First-principles data

Calculations on ZnPbBi₂ (space group I-42d, tetragonal) (in the unit cell of ZnSnBi₂) with r²SCAN (remark: without LO-TO splitting) yield a top zone-centre optical mode of 181 cm⁻¹.